When L12 LuPd$_3$ is calculated with DFT (PBEsol), the density of states N(E) averaged over approximately E$_F$ ± 0.2 eV is 0.596 states/eV per atom, the average Fermi velocity is 3.986 10⁵ m/s, the G$_{VRH}$ is 66.97 GPa, the Hill Young's modulus E$_H$ is 175.9 GPa, the elastic stiffness c11 is 215.6 GPa and the elastic stiffness c12 is 128.1 GPa.